Computed values

Within HSE06 hybrid DFT, Zn₄S₃Te in #160 (-4.5% uniaxial strain along [0001], other dimensions held) is found to have a calculated energy band gap of 1.44 eV. Within HSE06+D3(BJ), Sb2S2Te in R-3m (-1.5% biaxial strain in the (0001) plane) is found to have a calculated energy band gap of 1.30 eV. LaZnGa in #46 was studied in HISS, where its calculated energy band gap equals 0.00 eV. CsYSe₂ in #164 was studied in DFT (PBEsol), where its calculated energy band gap equals 1.77 eV. TiIrRhCd in #216 was studied in HSE12, where its calculated energy band gap equals 0.00 eV. TaCo₃Zn₂ in #123 was studied in DFT (PBEsol), where its calculated energy band gap equals 0.00 eV. HfNb2Mo in P4/mmm (+4.5% shear strain between [001] and [100]) was studied in PBEsol+DMFT, where its calculated energy band gap equals 0.00 eV. TaAu in #63 (on the lattice of TaPt) was studied in DFT (PBEsol), where its calculated energy band gap equals 0.00 eV.